{"formula": "gas-phase reaction [MoBr4]2 → 2 MoBr4", "xc": "a collision-limit estimate on ωB97M-V//PBE0-D3(BJ)", "remark": "not checked against measurements; a ground state's spin is unsure; at the collision or kT/h limit", "log10 of the upper limit to the high-pressure-limit rate constant (s⁻¹) at 200 °C": 13.0}
{"formula": "the gas-phase reaction [In(NEtMe)]2 → 2 In(NEtMe)", "xc": "a collision-limit estimate on CCSD(T)//PBE0-D3(BJ)", "remark": "not checked against measurements", "log10 of the upper limit to the high-pressure-limit rate constant (s⁻¹) at 200 °C": 6.1, "log10 of the upper limit to the high-pressure-limit rate constant (s⁻¹) at 300 °C": 8.4, "log10 of the upper limit to the high-pressure-limit rate constant (s⁻¹) at 400 °C": 10.1}
{"formula": "gas-phase reaction PMe2(CF3) → PMe2 + CF3", "xc": "a collision-limit estimate on ωB97M(2)//PBE0-D3(BJ)", "remark": "not checked against measurements", "log10 of the upper limit to the high-pressure-limit rate constant (s⁻¹) at 200 °C": -16.4, "log10 of the upper limit to the high-pressure-limit rate constant (s⁻¹) at 300 °C": -10.2, "log10 of the upper limit to the high-pressure-limit rate constant (s⁻¹) at 400 °C": -5.8}
{"formula": "gas-phase reaction NiMe2(tmeda) → NiMe2 + tmeda", "case": "tmeda: tetramethylethylenediamine", "xc": "a collision-limit estimate on CCSD(T)//PBE0-D3(BJ)", "remark": "not checked against measurements; a ground state's spin is unsure; a large T1 diagnostic", "log10 of the upper limit to the high-pressure-limit rate constant (s⁻¹) at 200 °C": -6.3, "log10 of the upper limit to the high-pressure-limit rate constant (s⁻¹) at 300 °C": -1.5, "log10 of the upper limit to the high-pressure-limit rate constant (s⁻¹) at 400 °C": 1.8}
{"formula": "gas-phase reaction YCl3(OMe2) → YCl3 + Me2O", "xc": "a collision-limit estimate on PBE0-D3(BJ)", "remark": "not checked against measurements", "log10 of the upper limit to the high-pressure-limit rate constant (s⁻¹) at 200 °C": 2.8, "log10 of the upper limit to the high-pressure-limit rate constant (s⁻¹) at 300 °C": 5.3, "log10 of the upper limit to the high-pressure-limit rate constant (s⁻¹) at 400 °C": 7.1}
{"formula": "gas-phase reaction MoF4(OH) → MoF3(OH) + F", "xc": "a collision-limit estimate on r²SCAN-D4//PBE0-D3(BJ)", "remark": "not checked against measurements", "log10 of the upper limit to the high-pressure-limit rate constant (s⁻¹) at 200 °C": -31.9, "log10 of the upper limit to the high-pressure-limit rate constant (s⁻¹) at 300 °C": -23.3, "log10 of the upper limit to the high-pressure-limit rate constant (s⁻¹) at 400 °C": -17.2}
{"formula": "the gas-phase reaction Mg(hmds)2 → Mg(hmds) + hmds", "case": "hmds: bis(trimethylsilyl)amido", "xc": "a collision-limit estimate on ωB97M-V//PBE0-D3(BJ)", "remark": "not checked against measurements", "log10 of the upper limit to the high-pressure-limit rate constant (s⁻¹) at 200 °C": -27.0, "log10 of the upper limit to the high-pressure-limit rate constant (s⁻¹) at 300 °C": -18.8, "log10 of the upper limit to the high-pressure-limit rate constant (s⁻¹) at 400 °C": -13.0}
{"formula": "gas-phase reaction Te(nPr)2 → Te(nPr) + nPr", "xc": "a collision-limit estimate on PBE0-D3(BJ)", "remark": "not checked against measurements", "log10 of the upper limit to the high-pressure-limit rate constant (s⁻¹) at 200 °C": -3.1, "log10 of the upper limit to the high-pressure-limit rate constant (s⁻¹) at 300 °C": 1.0, "log10 of the upper limit to the high-pressure-limit rate constant (s⁻¹) at 400 °C": 3.9}